Calculated properties

Within HSE06, CsHSe (space group P2_1/m, #11) is found to have a mean Cs-site bond distance (CN = 10) of 3.688 angstrom.